r2SCAN+rVV10 predicts that AgMn2Te4 (Fd-3m) has a mean Bader basin volume (Ag) of 24.6 Å³, a mean Bader basin volume (Mn) of 12.8 Å³ and a mean Bader basin volume (Te) of 35.2 Å³.
r2SCAN shifted to the HSE06 gap gives Ca4Ti3O10 (No. 139) a refractive index at long wavelengths of 2.14, an electronic permittivity of 4.59, a refractive index at 589 nm of 2.21, a birefringence at long wavelengths of 0.029, a birefringence at 589 nm of 0.032 and a Abbe number of 22.
r2SCAN gives Zn4O3S (I-42m) an electron density of states mass of 0.19 m_e, an effective density of conduction states at 300 K of 2e+18 per cm³, a distance to the next conduction band of 3.63 eV, a hole mass of 1.6 m_e, a hole density of states mass of 3.4 m_e and an effective density of valence states at 300 K of 1.6e+20 per cm³.
r2SCAN gives Hf6Cu7Zn16 (No. 225) a volume of 15 Å³ per atom.
r2SCAN+rVV10 predicts that BaYAuSe3 (No. 12) has a band centre from the valence band top (filled shells, Se 4p) of -2.76 eV.
r2SCAN predicts that MgCd2P2 (P-3m1) has a volume of 21 Å³ per atom.
r2SCAN predicts that NaSr3OsO6 (R-3c) has a largest spin moment within a sphere of 1.35 μB, a mean spin splitting in the top 1 eV of filled states of 0.005 eV, a mean spin splitting in the bottom 1 eV of empty states of 0.009 eV and a best other order less best altermagnet of 11 meV per magnetic atom.
r2SCAN+rVV10 predicts that BaGe3Se4 (No. 6) has a nearest neighbours (Ge–Se) of 2.44 Å and a nearest neighbours (Ba–Se) of 3.19 Å.